Task: estimate the DFT (r2SCAN) result for the Sr-Pd-Al compound SrPd<sub>2</sub>Al<sub>5</sub> (Immm, no. 71).
Answer: cell volume per atom 19 Å^3/atom

Q: What does DFT (r2SCAN) give for the Pd-Cu compound Pd<sub>4</sub>Cu (I4/mmm, no. 139)?
A: The calculated band gap E<sub>g</sub> is 0.0 eV.

Task: estimate the DFT (r2SCAN) result for a (1 2 0) slab of lithium copper nickel oxide (Li<sub>5</sub>Cu<sub>2</sub>Ni<sub>3</sub>O<sub>10</sub>) (P-1, no. 2).
Answer: surface energy σ 1.3 J/m^2

Q: What does DFT (r2SCAN) give for the Zr-Ta-Os compound ZrTaOs (Imma, no. 74)?
A: The net magnetization is 0.0 Bohr magnetons per atom.